| formula | symmetry | method | formation energy from the elements [eV atom⁻¹] |
|---|---|---|---|
| Y<sub>5</sub>Al<sub>2</sub>Bi<sub>2</sub> | Cmce | r²SCAN | -0.8 |
| V<sub>4</sub>C<sub>3</sub> | Cmmm | r²SCAN | -0.6 |